{"compound": "decomposition of chemisorbed or physisorbed Hf(NH2)Br3 to surface-bound Hf(NH)Br3 and H on Hf/N-terminated HfN(100)", "method": "harmonic transition-state theory on rev-vdW-DF2", "remark": "this method missed its lab check on barriers", "log10 of the forward rate constant in s⁻¹ at 200 °C": 0.1, "log10 of the forward rate constant in s⁻¹ at 300 °C": 2.4, "log10 of the forward rate constant in s⁻¹ at 400 °C": 4.0, "base-10 logarithm of the per-site reverse rate constant in s⁻¹ at 300 °C and unit coverages": -1.5}
{"compound": "SiC", "space_group": "P63mc", "system": "Cu on Si's site at the threading edge (a-type) dislocation, 4H polytype, Burgers vector 1/3⟨11-20⟩, line along [0001], glide plane (1-100), lowest core structure found, one defect per 10.1 Å of line", "method": "DFT (r2SCAN)", "nearest-neighbor distance of Cu at the dislocation core, charge state -1 [Å]": 2.08, "net atomic charge of Cu at the dislocation core from Löwdin population analysis, charge state -1 [e]": 0.98, "Hirshfeld-projected atomic moment of copper at the dislocation core for defect charge -1 [Bohr magnetons]": 0.32, "distance r from the core center, most stable site, charge state -1 [Å]": 0.9, "percentage excess in Voronoi volume, in the pristine core, at its preferred site in charge state -1 [%]": 36.3}
{"compound": "CdTe", "system": "vacancy–H defect pair (Vac(Te)–H(i)), charge +1, C2v symmetry, local vibrational mode: the highest of 3, an asymmetric Cd-H-Cd stretch", "method": "DFT (r2SCAN)", "remark": "rough, as the stretch pulls hard on its neighbours", "harmonic frequency ω [cm⁻¹]": 1104, "harmonic vibrational frequency (64-site supercell, single k-point) [cm⁻¹]": 1098, "harmonic wavenumber with deuterium substituted for the hydrogen atom of the defect [cm⁻¹]": 782}
{"compound": "gaseous SiH(NH2)", "system": "name: amidohydridosilicon", "method": "binary-encounter-Bethe (BEB) theory on G0W0 levels//ωB97X-D3(BJ)", "remark": "not checked against measurements", "10 eV total electron ionisation (EI) cross-section [Å²]": 0.284, "12 eV total electron ionisation (EI) cross-section [Å²]": 0.892, "15 eV total electron ionisation (EI) cross-section [Å²]": 1.97, "20 eV total electron ionisation (EI) cross-section [Å²]": 3.57, "30 eV total electron ionisation (EI) cross-section [Å²]": 5.61, "50 eV total electron ionisation (EI) cross-section [Å²]": 6.93}
{"compound": "bare RuAl(110)", "system": "ordered monolayer of the carboxylic acid C13H26O2 (R-COOH → RCOO* + ½ H2, R = dodecyl), 5.32 molecules per nm², 2 per cell", "method": "BEEF-vdW on rev-vdW-DF2 geometries", "remark": "this kind of calculation missed its lab check; r2SCAN+rVV10's magnetism here may be an artefact; such changes were mostly too negative", "Φ_coated − Φ_uncoated [eV]": -1.29}
{"compound": "heavily oxygen-doped BP (F-43m, 2.7×10²¹ dopant atoms/cm³ on 6.25% of the phosphorus sites)", "system": "periodic array of neutral dopants, at the undoped r2SCAN lattice, site symmetry 3m, no spin-orbit coupling", "method": "HSE06 on r2SCAN geometries", "remark": "not checked against measurements", "shift of the valence band maximum on doping, referenced to the host atomic cores [eV]": -0.239, "VBM spectral weight [%]": 74, "projection of the VBM state onto O [%]": 3.1, "VB edge exchange splitting (minority spin minus majority spin) [eV]": 0.087, "shift of the conduction band minimum on doping, referenced to the host atomic cores [eV]": 0.058, "band-unfolding weight of the CBM state [%]": 58}
{"compound": "wurtzite AlN", "space_group": "P63mc", "system": "Co on Al's site, charge +1, spin 5/2, about C3v symmetry, nucleus: Al with 4 N at 1.88 to 1.94 Å, 3.1 Å from the atom with the most spin, mean of 3 alike", "method": "hybrid DFT (HSE06)", "²⁷Al quadrupolar coupling constant [MHz]": 6.40, "EFG asymmetry parameter η": 0.07, "∫(ρ↑ − ρ↓) dV over the atom's Voronoi cell [electrons]": 0.011, "site-projected net spin of s character (PAW sphere) [electrons]": 0.001, "PAW-sphere p spin population of the atom [electrons]": 0.004, "atomic d spin population ρd (PAW sphere) [electrons]": 0.004}
{"compound": "Si0.5Ge0.5(100)-(2×1) with the single dangling bond of every dimer atom passivated by H", "system": "band of the bend of GeH bonded to three Si (2 modes per cell) at the reacting site before the step Si-H* + Hf(NEtMe)4 → Si-Hf(NEtMe)3* + HNEtMe, 1.2 nm² cell", "method": "r2SCAN+rVV10", "remark": "one random arrangement of the alloy", "position of the band's lowest-lying mode in the harmonic approximation [cm⁻¹]": 560, "harmonic wave number of the uppermost mode in the band [cm⁻¹]": 571}
{"compound": "In3AlAs4", "space_group": "P-43m", "system": "Cd incorporated on the In sublattice, an ordered alloy, with the pure elements as reservoirs", "method": "hybrid DFT (HSE06)", "remark": "not checked against measurements", "formation energy for EF in the middle of the band gap [eV]": 0.81, "ground-state defect charge for EF − EV = Eg/2 [e]": -1, "formation energy at the VBM for charge state 0 [eV]": 1.15, "formation energy at the VBM for charge state -1 [eV]": 1.33}
{"compound": "amorphous In-Ga-Zn oxide (In:Ga:Zn = 2:3:1)", "system": "O atom (bonded to 1 In, 1 Ga and 2 Zn; 3.04 Å from the defect) at an O vacancy (charge 0; the missing O was bonded to 3 In; nearest metals In at 1.8 Å, In at 2.0 Å, In at 2.5 Å, Zn at 3.4 Å and Ga at 3.5 Å)", "method": "LAK on r2SCAN geometries", "remark": "such values missed their lab check; a learned potential made the glass; the sign means little, as η is near 1", "¹⁷O quadrupole coupling constant (C_Q) [MHz]": -1.87}
{"compound": "amorphous oxide of Ga and Zn in the atomic ratio 1:5", "system": "Zn atom (bonded to 4 O; to 5 O without the defect; 2.40 Å from the defect) at an O vacancy holding one H (charge +1; as H on metal; the missing O was bonded to 5 Zn; nearest metals Zn at 2.1 Å, Zn at 2.1 Å, Zn at 2.4 Å, Zn at 2.4 Å and Zn at 2.8 Å)", "method": "HSE06 on r2SCAN geometries", "remark": "such values missed their lab check; a learned potential made the glass", "⁶⁷Zn quadrupole coupling constant (C_Q) [MHz]": -23.9}
{"compound": "bare GaN(10-10)", "system": "reaction H2O → OH* + H* (dissociative adsorption), 0.99 nm² cell", "method": "r2SCAN+rVV10", "remark": "this method missed its lab check on barriers; no saddle was found", "activation energy from the start of the reaction path [eV]": 0.00}
{"compound": "intermediate of the gas-phase ligand exchange Ir(acac)(cod) + Al(CH3)2Cl → Ir(cod)Cl + Al(acac)(CH3)2", "system": "singlet, with both the old and the new bonds; acac: acetylacetonate, cod: 1,5-cyclooctadiene", "method": "ωB97X-D3(BJ)", "ΔS(298 K, 1 bar) relative to separated reactants [J/(mol K)]": -181.4, "Hirshfeld charge of the first reactant fragment [e]": 0.13}
{"compound": "second intermediate in the aqueous cleavage of the Si-C bond of SiF3-C2H5 (a cluster model of a low-k film, as made or after a plasma) by HF2⁻", "system": "3 further explicit waters, etchant at 1 mol/L, associative path; at this point: adduct", "method": "B3LYP-D4/C-PCM", "Si–C(leaving group) distance [Å]": 1.918}
{"compound": "polar Pca2_1 ZrO2(001) slab between the V faces of two VN(111) electrodes shorted together", "system": "8 cation planes thick, rock-salt VN strained to fit the film, abrupt single-domain model, polarization counted from cubic fluorite", "method": "PBEsol with a finer k-mesh on r2SCAN+rVV10 geometries", "remark": "the same calculation in r2SCAN+rVV10 missed its lab check; the electrode is strained by up to 5.0%; includes any change in the interface's bonding", "ΔφBn on switching P from pointing toward the electrode to pointing away from it [eV]": -0.37}
{"compound": "In-Ga-Zn oxide (amorphous, 10:1:1 metal atomic ratio)", "system": "In atom (bonded to 6 O; 3.97 Å from the defect) at an O vacancy holding one H (charge +1; as H on metal; the missing O was bonded to 2 In and 1 Ga; nearest metals In at 1.8 Å, In at 2.2 Å, Ga at 2.8 Å, In at 3.2 Å and In at 3.6 Å)", "method": "DFT (r2SCAN)", "remark": "not checked against measurements; a learned potential made the glass; without the cell's charged background, about 0.2 eV higher per unit of positive charge; with the core hole its sign may differ", "initial-state contribution to the In 1s binding energy shift from the average over In atoms in the defect-free film [eV]": 0.30, "change in the atom's initial-state In 1s binding energy on introducing the defect [eV]": 0.13}
{"compound": "Cl-for-N substitution at the (10-12) twin interface in WC-type TaN", "system": "one solute atom per 0.69 nm²", "method": "DFT (PBEsol)", "remark": "not checked against measurements", "effect of solute on work of separation, per solute atom, Rice-Wang (positive = cohesion-enhancing, negative = embrittling), ground-state solute site on either fracture surface [eV]": -4.09}
{"compound": "O diffusion from a deeper to a shallower site at Al/Rh-terminated RhAl(110)", "system": "1.3 O atoms/nm², from its most stable site up to 2.15 Å deep to that on the surface", "method": "rev-vdW-DF2 + harmonic transition-state theory", "remark": "not checked against measurements", "log10 of the rate coefficient in 1/s at 200 °C": 12.0, "log10 of the rate coefficient in 1/s at 300 °C": 12.0, "log10 of the rate coefficient in 1/s at 400 °C": 12.1}
{"compound": "manganese interfacial diffusion at the coincidence-lattice interface of Ru(0001) against Ti-terminated TiN(111)", "system": "matched at 16:13 surface cells, rotated by 13.9°, TiN strained by 0.3% and 0.3%", "method": "DFT (r2SCAN)", "remark": "this method missed its lab check; an idealized interface", "vacancy-mediated migration barrier of substitutional Mn on Ru sites along [2-1-10], as an Mn–vacancy pair [eV]": 2.41, "vacancy-mediated migration barrier of substitutional Mn on Ru sites along [01-10], as an Mn–vacancy pair [eV]": 2.41, "barrier to manganese migration by an interstitial or interstitialcy mechanism along [2-1-10] [eV]": 1.45, "barrier to manganese migration by an interstitial or interstitialcy mechanism along [01-10] [eV]": 1.45}
{"compound": "Si36O75H6 model of amorphous SiO2 with a 1:6 OH-to-Si ratio", "system": "reaction Si-O + H2S → Si-SH + H-O of one molecule with one Si-O bond, at one 1.61 Å bond picked for a low transition state, with the attacked Si bonded to 4 O, and the leaving O to 2 Si at an angle of 140° to the bond", "method": "rev-vdW-DF2 on r2SCAN+rVV10 geometries", "remark": "barely checked against measurements; the glass is a bond-switching model; probably about 0.2 eV too low, to judge by coupled cluster on molecules; the highest of 2 saddles", "TS energy (relative to the isolated molecule and bare glass) [eV]": 0.94, "reaction barrier measured from the molecule's most stable state beside the bond [eV]": 1.46}
{"compound": "HfZrO4", "space_group": "Pc", "system": "oxygen–zirconium divacancy (Vac(O)–Vac(Zr)), on the O site with 2 Hf + 2 Zr neighbours at a mean 2.19 Å, net spin 0 μB at charge +2 and 1 μB at charge +1, in a metastable form at charge +1", "method": "DD-r2SCAN", "remark": "a lower electronic state was found; such values missed their lab check", "vertical photoluminescence energy for electron capture at charge +2 [eV]": 0.50}
{"compound": "cubic BAs", "space_group": "F-43m", "system": "Mn incorporated on the B sublattice, in its lowest form at each charge", "method": "hybrid DFT (HSE06)", "remark": "not checked against measurements", "defect relaxation volume for q = 0 [Å3]": 17.0, "lower bound over defect orientations of the formation energy change per unit tensile biaxial strain in the (001) plane, defect charge 0 [meV/%]": -274, "biaxial strain coefficient of the defect formation energy ((001) plane, tensile positive), highest value over all orientations, charge state 0 [meV/%]": -215, "dE_f/dε for uniaxial stress ∥ [110] (ε > 0 in tension, q = 0, min. over orientations) [meV/%]": -156, "rate of change of the formation energy with uniaxial-stress tensile strain along [110], q = 0, highest value over orientations [meV/%]": -69}
{"compound": "bare Si(111)-2×2 with adatoms", "system": "band of the Si-B stretch of BH2 bonded to Si (one mode per cell) at the reacting site after the step BH3(g) → BH2* + H* (at an adatom and the nearest rest atom (bare Si and bare Si)), 1.5 nm² cell", "method": "r2SCAN+rVV10", "remark": "the product may have lower forms", "average interatomic distance in the bonds that stretch [Å]": 1.977, "Cartesian interatomic force constant along the bond [eV/Å²]": 12.0}
{"compound": "MgO", "system": "vanadium incorporated on the Mg sublattice, net spin 0 μB at charge +3 and 1 μB at charge +2", "method": "HISS", "remark": "such values missed their lab check", "vertical photoluminescence energy for electron capture at charge +3 [eV]": 6.13, "vertical optical ionization energy, hole to the valence band, initial charge state +3 [eV]": 1.68}